| Compound | Symmetry | System | Theory | Remark | Result |
|---|---|---|---|---|---|
| 2H-silver aluminum oxide | - | aluminum-site ruthenium (RuAl), 1 in every 8 substituted | r2SCAN meta-GGA | - | net μ_spin per cell 1 μ_B; largest single-site spin moment (m_max) 0.714 μ_B |
| 3R-molybdenum(IV) sulfide | - | molybdenum-site yttrium (YMo), 1 in every 12 substituted | PET-OMat-S+D3(BJ) (machine-learned potential) | - | substitution energy 0.14 eV |
| KH8N3 | C2221 | P substituting for N (3-fold site), 8.33% P | HSE06 hybrid DFT | - | average distance from the dopant site to its 3 nearest neighbors 1.790 angstrom; relative change in mean atomic volume 9.955 % |
| VAl5 | - | (10-10) surface slab, approximately 13 Å in thickness, {11-20}-oriented in the parent hexagonal frame, indium in place of the outermost aluminum | HSE06 hybrid DFT | doubtful | electron work function 4.02 eV |
| Cd2ZnSeTe2 | Cmc21, orthorhombic | (010) facet, slab thickness = 7.6 Å | sX-LDA | - | theoretical band gap 2.00 eV |
| KLiS | P63/mmc, hexagonal | (11-20) facet, slab thickness = 6.2 Å | r2SCAN+D3(BJ)-ATM | - | ionization potential 4.38 eV |
| MoIr2 | I41/amd, tetragonal | (001) facet, slab thickness = 11.5 Å | GGA-PBEsol | - | E_surf 3.66 J/m^2 |
| Y2GaSnGe | P21/m, monoclinic | neutral vacancy on the gallium sublattice (VGa), 30-atom simulation cell, with respect to the elemental phases | HSE06 hybrid DFT | doubtful: it includes the strain energy of another functional's geometry | E_f 1.04 eV |
| Rh4Al | I4/m, tetragonal | aluminum-site tin (SnAl), 25% Sn doping | PBEsol+DMFT | - | largest local d moment surviving at long times in the paramagnet 0.116 μ_B; maximum instantaneous local moment of a d shell 1.274 μ_B |
| Ba4ZnAl | P4/mmm, tetragonal | neutral aluminum self-interstitial (Al_i), supercell of 24 atoms | r2SCAN meta-GGA | - | mean density of states in a window of roughly ±0.4 eV centred on EF 0.890 states/eV per atom |
| InAl7As8 | Pmm2, orthorhombic | neutral vacancy on the arsenic sublattice (VAs) (site 2 of 6), supercell of 32 atoms | LMBJ | - | largest single-site spin moment (m_max) 0.048 μ_B |
| B19 VPt | - | - | BEEF-vdW | doubtful: it includes the strain energy of another functional's geometry | ΔEf -0.49 eV per atom |
| SrPd2ZnAl | I-4m2 | - | GGA-PBEsol | - | lowest zone-center optical phonon frequency (negative if imaginary) 92.08 cm⁻¹ |
| Sc5GeSe5 | C2/m | (100) surface, 5.7 Å film | r2SCAN+SOC | - | theoretical band gap 0.00 eV |
| LiIrPb2O6 | R3, rhombohedral | neutral lithium self-interstitial (Li_i), 30-atom simulation cell, with respect to the elemental phases | HSE06 hybrid DFT | doubtful: it includes the strain energy of another functional's geometry | E_f -2.38 eV |
| BaAg4Zn4 | I4/m, tetragonal | (001) facet, slab thickness = 9.1 Å | SG4 | - | electron work function 4.11 eV |
| VSn2S2Se4 | Cm, monoclinic | - | rVV10 | - | average interlayer distance d 5.872 angstrom |
| MoMnIrSi | F-43m, cubic | (110) facet, slab thickness = 8.4 Å | r2SCAN+rVV10 | doubtful: it includes the strain energy of another functional's geometry | E_surf 2.63 J/m^2 |
| Pt2Zn3Sn2 | P63/mmc | Mg substituting for Sn, 1 in 12 | optPBE-vdW | doubtful: it includes the strain energy of another functional's geometry | substitution energy -0.58 eV |
| Hf2Sb | Fmmm, orthorhombic | - | SG4 | - | mean density of states in a window of roughly ±0.4 eV centred on EF 0.649 states/eV per atom |
| Ni2Mo3O8 | P63mc, hexagonal | oxygen-site hydrogen (HO) (next to 2 Mo and 2 Ni), 1 in every 16 substituted | DFT-LDA | doubtful: the moment doesn't fit the electron count, so bands are partly filled on this k-mesh | net μ_spin per cell 6.671 μ_B; largest single-site spin moment (m_max) 1.388 μ_B |
| Pt4NiCu11 | Fmmm, orthorhombic | neutral vacancy on the copper sublattice (VCu) (site 3 of 5), 32-atom simulation cell, with respect to the elemental phases | GGA-PBEsol | - | E_f 1.40 eV |
| In4TeSe2S | Pm | - | DD-r2SCANH+SOC | - | theoretical maximum bandgap in the neighbourhood of the Fermi energy 1.251 eV; theoretical gap between the highest occupied and lowest unoccupied levels 1.251 eV |
| ScU3Re8 | P3m1, trigonal | - | GGA-PBEsol | doubtful: the cell and its end members may not have kept one structure | alloy formation enthalpy from the P63/mmc parent compounds URe2 and ScRe2 52.99 meV per atom |